Computed values

| compound | symmetry | method | energy of mixing from AlIn5P2As3Sb and AlIn5N2As3Sb in the P1 structure [meV/atom] |
|---|---|---|---|
| AlIn5PNAs3Sb | P1 | DFT (r2SCAN) | 7.031 |